Simulation summary

formula; space group; system; method; remark; highest zone-center phonon [cm-1]; experimental value
magnesium platinum phosphide (MgPtP); P-6m2; -; SevenNet-l3i5 (machine-learned potential); without LO-TO splitting; 296; -
beryllium zinc sulfide (BeZn3S4); Amm2; -; PBEsol; without LO-TO splitting; 512; -
zirconium vanadium iodide (ZrVI6); P-31m; external pressure of 2 GPa; PET-OMat-S+D3(BJ) (machine-learned potential); "not the ground state; without LO-TO splitting"; 231; -
intermetallic NiAu2Zn; I-4m2; -; r2SCAN; without LO-TO splitting; 177; -
B5P2AsBi2; C2; external pressure of 20 GPa; r2SCAN; without LO-TO splitting; 869; -
MgPt2In; I4/mmm; +1.5% biaxial strain in the (001) plane; r2SCAN; without LO-TO splitting; 276; -
ScAgAlSn; Pmmm; -; vdW-DF2; without LO-TO splitting; 214; -
intermetallic TaIrAl; I4mm; -; HSE06; without LO-TO splitting; 358; -
intermetallic BaAgZn2Ga; Imm2; external pressure of 4 GPa; PET-OMAD-S (machine-learned potential); without LO-TO splitting; 197; -
niobium vanadium oxide (NbVO5); Ama2; biaxially strained by +3.6% in the (001) plane; r2SCAN; without LO-TO splitting; 1043; -
titanium zirconium tin sulfide (TiZrSnS6); Cm; -; MACE-MPA-0+D3(BJ) (machine-learned potential); without LO-TO splitting; 337; -
Ga2S2Se; Imm2; -; r2SCAN; without LO-TO splitting; 340; -
intermetallic Cr4Ru; I4/m; biaxially strained by -2% in the (001) plane; r2SCAN; without LO-TO splitting; 338; -
zinc-blende CdSe; F-43m; -1.6% uniaxial strain along [111]; PBEsol; without LO-TO splitting; 170; unstrained CdSe (zincblende, F-43m): zone-centre TO phonon = 169 cm⁻¹ (300 K)
intermetallic Ag4SnBi; F-43m; -; HSE06; without LO-TO splitting; 204; -
B19 TiPd; Pmma; -; PBEsol; without LO-TO splitting; 248; -
In2B4As3Bi3; P3m1; at the lattice parameters of In2B4As3Sb3; PBEsol; without LO-TO splitting; 660; -
ordered Ge0.4375Sn0.5625; P3m1; -; r2SCAN; without LO-TO splitting; 251; -
Ag2CdGeSe3Te; Cm; -; PET-OMat-S (machine-learned potential); without LO-TO splitting; 240; -
Ba2SrSO6; Fm-3m; -; PBEsol; without LO-TO splitting; 742; -
Cd3S2Se; P-4m2; -; r2SCAN; without LO-TO splitting; 283; -
ordered Si0.5Ge0.125Sn0.375; Pmm2; biaxially strained by +1.6% in the (010) plane; GFN1-xTB (tight binding); without LO-TO splitting; 466; -
Zr4Sn2CN; P-3m1; -; PBEsol; without LO-TO splitting; 580; -
intermetallic LiHfIrPb; F-43m; -; PET-OMat-S (machine-learned potential); without LO-TO splitting; 340; -